DFT results

When AgCl4Nd (#88) is calculated with r²SCAN+rVV10 (on a learned potential's structures, which DFT didn't relax again where its forces were small, with any size correction from that potential's own relaxations), the migration barrier for Cl by vacancies along the easiest path is 0.19 eV.